{"formula": "Hf₆IrSb₂", "sg": "P31m, #157", "case": "In substitutional on Sb (In_Sb), 1 in 6", "xc": "HSE12s", "DOS near EF (about ±0.4 eV) [states/eV per atom]": 0.540}